Simulation summary

compound  space group  case  method  remark  result
Au  Fm-3m, no. 225  in shear on (110) along [001], other stresses relaxed  DFT (r2SCAN)  not checked against measurements; in r2SCAN an instability sets in before the peak  engineering shear strain at peak shear stress 14 %
SiOCH, modeled as methylated amorphous SiO2 with 2.8 Si-CH3 and 1.4 OH per nm²  -  reaction C3H9Si* + H2 → C3H10Si + H* at a full inhibitor layer of (dimethylamino)trimethylsilane (bound by SiMe3(NMe2) + H* → SiC3H9* + C2H7N; 0.7 per nm²), 1.45 nm² cell  HSE06-D3(BJ)//r²SCAN+rVV10  r2SCAN+rVV10 missed its lab check on layers' densities and losses; one patch of a glass that a learned potential made; the slab may have a lower form  reaction barrier from the adsorbed state 2.62 eV; energy of the transition state with respect to the separated reactants 2.57 eV; ΔEr for forming the adsorbed products from the non-interacting reactants 0.82 eV; reaction energy from the separated reactants to the separated products 1.38 eV; byproduct desorption energy, E_des 0.56 eV
NbAs  I41md, no. 109  freestanding (001) thin film (t = 1.77 nm), 12 atomic layers, unlike faces with the top one Nb-terminated, with 8.3 H atoms/nm² adsorbed in an ordered layer on the top face, 300 K, current along the less conductive in-plane <100> axis  PBEsol + non-self-consistent spin-orbit coupling on rescaled r²SCAN geometries  not checked against measurements; functionals differ widely on its moments  G_ball/W 6.60 G₀/nm; ballistic conductance per unit area 0.292 ×10¹⁵ S/m²; conductance per unit cross section relative to bulk in the ballistic limit 6.29; relative conductivity σ/σ_bulk (constant-τ approximation, same τ for both) 4.49
low-density amorphous InGaZnO4 (5.53 g/cm³)  -  Zn atom (bonded to 4 O at 1.91 to 2.03 Å), defect-free, quenched sample 8  HSE06 on r²SCAN geometries  such values missed their lab check; a learned potential made the glass  QCC C_Q for Zn-67 -17.2 MHz